Computed values

1. CdMnTe2 (space group R3m): r2SCAN (remark: not the ground state) volume 34 Å³/atom
2. platinum(II) sulfide (space group P4₂/m), ε_biax = +1% in the (100) plane: OFR2 calculated smallest direct gap 0.225 eV; vs expt.: unstrained PtS (P42/mmc): band gap 0.64 eV (thermal gap)